At the r2SCAN level, hexagonal Ba2IrGa3 [P6_3/mmc] shows an unscreened Drude plasma frequency ħω_p of 3.52 eV, a minimum principal-axis bare plasma energy ħω_p,min of 2.99 eV, a lowest plasmon energy of 11.44 eV, a fraction of incident sunlight absorbed by an opaque specimen of 47 %, a daylight transmission at 10 nm thickness of 36 % and a width of the hyperbolic region of 0.00 eV.

According to r2SCAN, orthorhombic ScNiSi3 [Cmmm] has a bulk modulus of 135 GPa.

At the r2SCAN level, orthorhombic ordered Mg1.5Zn0.5Pt [Cmmm] shows an optical dielectric constant (real part, 633 nm) of -21 and an imaginary part of the dielectric function at 633 nm of 12.

According to r2SCAN, the 193Ir Mössbauer spectrum of Y2MnIr2 [Immm] has an Ir isomer shift relative to Ir metal of 1.81 mm/s.

At the r2SCAN+rVV10 level, C12H10CuIN4 [P-1] shows a hull distance of 216 meV per atom, a cohesive energy (E_coh) of 5.02 eV/atom, a ρ of 2.13 g/cm³ and an E_form (SOC) of 0.001 eV/atom.

At the r2SCAN+rVV10 level, Cs3CaNp3S8 [R-3m] shows a Cs 5p PDOS per atom integrated over occupied states of 6.0, an occupied Cs 5p band center relative to the Fermi level of -9.30 eV, a Np 6d PDOS per atom integrated over occupied states of 2.2, a Np 5f PDOS per atom integrated over occupied states of 4.0, an occupied Np 5f band center relative to the Fermi level of -1.22 eV and a S 3p PDOS per atom integrated over occupied states of 4.8.

At the r2SCAN level, monoclinic Sc2PdGe2 [C2/m] shows an average volume of scandium atoms by Bader partitioning of 11.9 Å^3, an average volume of palladium atoms by Bader partitioning of 21.0 Å^3 and an average volume of germanium atoms by Bader partitioning of 23.0 Å^3.

At the r2SCAN level, orthorhombic MgCoGa3 [Pnma] shows a plasma frequency of 3.80 eV, a v_F,rms of 3.99 ×10⁵ m/s, a ρ_0λ product of 14.6 ×10⁻¹⁶ Ω m², a smallest principal plasma frequency of 3.08 eV, a largest principal value of ω_p of 4.62 eV and a ρλ product along the best axis of 9.99 ×10⁻¹⁶ Ω m².

At the r2SCAN level, Ni2ZrGa [P63/mmc] shows a Ni 3d contribution to N(E_F) in states per eV per Ni atom of 0.40, a Zr 4d contribution to N(E_F) in states per eV per Zr atom of 0.80, a Ga 4s contribution to N(E_F) in states per eV per Ga atom of 0.022 and a Ga 4p contribution to N(E_F) in states per eV per Ga atom of 0.59.

According to HSE06, orthorhombic VSe2 (vanadium diselenide) [Cmce] has a calculated direct gap E_g^dir of 0.91 eV.

According to r2SCAN, tetragonal SmFeSi [P4/nmm] (remark: 4f moments left out) has a d(log moment)/d(log volume) of 0.84 and a bulk modulus of elasticity of 85.2 GPa.

At the r2SCAN+rVV10 level, tetragonal Cu2InGaTe4 [I-4] shows an electron effective mass in the ab plane of 0.076 m0 and an electron effective mass along c of 0.089 m0.